First-principles data

1. MnSe6Ti3 (R-3, rhombohedral): r²SCAN+rVV10 shear elastic modulus 40 GPa, E-modulus 96 GPa